HSE06 gives Ga3AlPSb3 in Pmm2 a calculated electronic band gap of 0.78 eV. MN15-L gives Ga2Al2N3As in P3m1 (at 5 GPa) a calculated electronic band gap of 0.00 eV.